First-principles data

compound & case & method & remark & log10 A (s⁻¹), reaction from the adsorbed state, 400 °C & base-10 logarithm of the unimolecular rate constant from the adsorbed state in s⁻¹ at 400 °C \\
\hline
β-Si3N4(0001) slab carrying 6.0 OH and 6.0 NH surface groups per nm² & reaction O-[C4H12NSi]* + MoO2Cl2 → O-MoOCl2(O[C4H12NSi])* at a full inhibitor layer of bis(dimethylamino)dimethylsilane (bound by SiMe2(NMe2)2 + H* → SiC4H12N* + C2H7N; 2.0 per nm²), less one molecule per cell,, 1.50 nm² surface unit cell, gas-phase pressure of 10 Pa & transition-state theory on r2SCAN+rVV10 & not checked against measurements; the slab has a lower form; with estimated vibrations & 13.2 & -4.5 \\